Calculated properties

1. Pb₃Sn₃S₄Se₂ in C2/m: r²SCAN ΔHf -0.5 eV per atom
2. Y₂Ir₄InGe₃ in P-4m2: PBEsol ΔHf -0.7 eV per atom
3. CoMoIrRh in Pmmm: PBEsol ΔHf -0.2 eV per atom
4. Pb₂AgCuS₂F₂ in P-4m2: PET-MAD-S 1.6 (machine-learned potential) ΔHf -1.2 eV per atom
5. FeMgSe in P-3m1: HSE06+D3(BJ) (remark: doubtful: it includes the strain energy of another functional's geometry) ΔHf -0.3 eV per atom
6. Co₄CuIn in F-43m: MS-PBEl (remark: doubtful: it includes the strain energy of another functional's geometry) ΔHf 0.2 eV per atom
7. Sn₃Sb₂Se₃Te₃ in C2/m: MACE-MPA-0 (machine-learned potential) ΔHf -0.2 eV per atom
8. wurtzite HgSe: HSE06 (remark: doubtful: it includes the strain energy of another functional's geometry) ΔHf -0.3 eV per atom [lab value: HgSe (F-43m): formation enthalpy = -10.35 kcal/mol (298 K)]
9. Nb₂Ge in I4/mcm: PBEsol ΔHf -0.4 eV per atom
10. NbCo₂Al₃ in P4/mmm: mBEEF ΔHf -0.6 eV per atom
11. Ga₂CS in I-42d: MS2 ΔHf -0.1 eV per atom
12. RuNi₅Si₆ in Pmm2: HSE06 ΔHf -0.5 eV per atom
13. HfZrSnSe₆ in P3m1: MACE-MPA-0 (machine-learned potential) (remark: doubtful: it relaxed to a cell whose proportions differ from the given one's by over 8%) ΔHf -0.8 eV per atom
14. V₄NO in I4₁md: vdW-DF2 ΔHf -1.0 eV per atom
15. Ta₄ZnTlC₂ in P-6m2: vdW-DF (remark: doubtful: it includes the strain energy of another functional's geometry) ΔHf -0.3 eV per atom
16. Sn₄SO₇ in R3: MACE-MPA-0 (machine-learned potential) ΔHf -1.4 eV per atom
17. ordered CsCaP₀.₅As₀.₅ in I-4m2: BEEF-vdW (remark: doubtful: it includes the strain energy of another functional's geometry) ΔHf -0.9 eV per atom
18. BaLaPSe in R3m: RPA@r²SCAN ΔHf -1.9 eV per atom
19. Pb₂SnHgSe₄ in P2/m: MACE-MPA-0 (machine-learned potential) ΔHf -0.4 eV per atom
20. PbSb2O6-type MnSb₂O₆: LDA (remark: doubtful: it includes the strain energy of another functional's geometry) ΔHf -1.5 eV per atom
21. ScIn2Al2Sb5 in R3m: PET-OMAD-S (machine-learned potential) ΔHf -0.1 eV per atom
22. HfWCN in P3m1: r²SCAN+rVV10 (remark: doubtful: it includes the strain energy of another functional's geometry) ΔHf -0.5 eV per atom
23. ordered Cd₂Ge₀.₅Si₀.₅O₄ in P2/m: r²SCAN ΔHf -1.7 eV per atom
24. Sc3S4 in C2/m: TM (remark: doubtful: it includes the strain energy of another functional's geometry) ΔHf -2.1 eV per atom